Computed values

LiCa₂C₃H in P4/mbm / Pollmann-Büttner model on r²SCAN, with the ions' screening / binding energy of the direct exciton with the ions' screening 0.007 eV / radius of the direct exciton with the ions' screening 27.7 Å